DFT results

According to HSEsol, NiCoCr6Mo2Nb2 in P2/m has an average DOS within approximately ±0.4 eV of the Fermi level of 0.712 states/eV per atom.

At the optB88-vdW level, Ca2SiS4 in P21/m shows a ΔHf of -1.80 eV/atom.

At the HSE06 hybrid DFT level, AlAgMg2Te4 in I-42m (-1.5% biaxial strain in the (100) plane) shows a cell volume per atom of 31.9 Å³ per atom.

According to AFQMC, CO2 in Pbcn has a cohesive energy of 5.697 eV/atom.

According to TPSS, Mo5W2Ta in P42/mmc has an average DOS within approximately ±0.4 eV of the Fermi level of 0.491 states/eV per atom and a relative energy vs. I4/mmm ordering of -0.091 meV/atom.

According to MACE-MPA-0 (machine-learned potential), SnCdAsSb in Cc (remark: without LO-TO splitting) has a highest Γ-point phonon frequency of 190 1/cm.

According to MACE-MPA-0 (machine-learned potential), TiNb4C4 in I4/m has an elastic constant C44 of 120.3 GPa, a Poisson's ratio (Voigt–Reuss–Hill average) of 0.263, a polycrystalline P-wave velocity of 7.860 km s⁻¹, an isotropic aggregate VS of 4.460 km s⁻¹ and a Debye temperature derived from elastic moduli of 640.1 K.

At the DFT (PBEsol) level, SnPb3Cd2S6 in P3m1 shows a Debye temperature derived from elastic moduli of 240.8 K.